Sb substituting for Si in atomic plane 3 of the interface between amorphous Ti0.50(Si,Ge)0.50 and Si0.5Ge0.5 (site 1, coordinated by 2 Ge and 2 Si, sample 1) | r2SCAN (VASP, relaxed, spin orbit: False) | segregation energy relative to the bulk -0.417 eV | electron injection barrier shift -0.542 eV | V_doped − V_undoped 8.39 Å^3
C-decorated (10-13) grain boundary of Ru (interstitial site no. 1) | r²SCAN | average segregation energy per defect -1.16 eV | grain boundary formation energy -0.0434 J m-2 | volume expansion per unit boundary area 0.273 angstrom | resistance-area product 0.386 fΩ m²
a (10-13) grain boundary in Ru with its tight atom taken out | r2SCAN (CP2K, on a learned potential's structure) | resistance-area product 0.5734 fΩ m²
oxygen on +2%-strained Re_ML/Os(0001) | PET-MAD (a learned potential) | adsorption energy of oxygen at a coverage of 1/4 ML -4.61 eV | incremental adsorption energy of O from 1/4 to 1/2 ML coverage -4.61 eV | O adsorption energy (θ = 1/2 → 1 ML) -3.88 eV | ω⊥ of adsorbed O at θ = 1/4 ML 517 cm^-1
oxygen on the Re(0001)-supported Ru monolayer following 14 L O2 exposure at 400 K | kinetic Monte Carlo on PET-MAD (a learned potential) | O* coverage 0.77 ML
B substituting for Si in atomic plane 3 of the interface between amorphous Ti0.62(Si,Ge)0.38 and Si0.5Ge0.5 (site 1, coordinated by 2 Ge and 2 Si, sample 1) | HSE06+SOC | segregation energy relative to the bulk -0.334 eV | electron injection barrier shift 0.471 eV
atomic oxygen on the V monolayer supported on Ni(111) at a strain of +3% | PET-MAD (a learned potential) | adsorption energy of oxygen at a coverage of 1/4 ML -5.70 eV | incremental adsorption energy of O from 1/4 to 1/2 ML coverage -5.27 eV | O adsorption energy (θ = 1/2 → 1 ML) -4.17 eV | ω⊥ of adsorbed O at θ = 1/4 ML 576 cm^-1
In substituting for Si in atomic plane 1 of the interface between amorphous Ti0.50(Si,Ge)0.50 and Si0.5Ge0.5 (site 1, coordinated by 2 Ge and 2 Si, sample 7) | r2SCAN (VASP, relaxed, spin orbit: False) | segregation energy relative to the bulk -0.558 eV | electron injection barrier shift 0.469 eV | V_doped − V_undoped 10.6 Å^3
Σ3(112) Mo grain boundary co-doped with O at interstitial position 1 and S on the large-volume Mo site (2-fold cell) | PET-MAD (a learned potential) | average segregation energy per defect -1.51 eV | grain boundary formation energy -1.40 J m-2 | volume expansion per unit boundary area 0.852 angstrom
a Σ3(112) grain boundary in Mo with B for its roomy atom | PET-MAD (a learned potential) | average segregation energy per defect -0.1 eV | grain boundary formation energy 0.459 J m-2 | volume expansion per unit boundary area 0.735 angstrom
Σ7(123) grain boundary in Cu with vacancies at both the loose and tight sites | PET-MAD (a learned potential, grain ang: 18, relaxed ang: 13) | average segregation energy per defect -1.19 eV | grain boundary formation energy 0.924 J m-2 | volume expansion per unit boundary area 0.241 angstrom
oxidative addition of the H3Si–NH2 bond to SiCl(NH2) | OrbMol (a learned potential, on PBE0 structures) | dissociation energy of the complex back to reactants 29.70 kJ mol⁻¹ | insertion barrier relative to separated reactants 38.76 kJ mol⁻¹ | E(products) − E(reactants) -130.37 kJ mol⁻¹
In dopant occupying Si site 2 in plane 2 of an amorphous Ti0.50Si0.50 contact to Si (1 Ti and 4 Si nearest neighbors, sample 3) | r2SCAN (VASP, relaxed, spin orbit: False) | segregation energy relative to the bulk -1.28 eV | electron injection barrier shift 0.170 eV | V_doped − V_undoped 9.43 Å^3
O on 2 ML Cu/Ni(111) under +1.7% strain | PET-MAD (a learned potential) | adsorption energy of oxygen at a coverage of 1/4 ML -2.61 eV | incremental adsorption energy of O from 1/4 to 1/2 ML coverage -1.13 eV | O adsorption energy (θ = 1/2 → 1 ML) 0.594 eV | ω⊥ of adsorbed O at θ = 1/4 ML 491 cm^-1
S migration along the Sn–Te–Ge path at the Si(111)/SiO2 interface, with Sn, Te and Ge replacing Si¹⁺, O and Si⁴⁺, respectively (model C, across 30, Si–O–Si angle 144°) | PET-MAD (a learned potential) | energy difference for the hop (final minus initial) 0.144 eV | migration energy 0.779 eV
Sn_Si at the a-Ni0.50Si0.50/Si contact (plane 4, site 1, 4 Si neighbours, sample 2) | r²SCAN | V_doped − V_undoped 7.84 Å^3 | residual energy after dopant removal 0.00097 eV | absolute residual volume change after dopant removal 0.043 Å^3